Task: estimate the r²SCAN+U with the gap of HSE06, with independent particles result for Ag₂V₂O₇ (space group C2/c) (gap: HSE06, wavelength: 327, period: 90, width: 27, height: 134).
Answer: film's refractive index n at 327 nm 2.26 and film's extinction coefficient k at 327 nm 0.33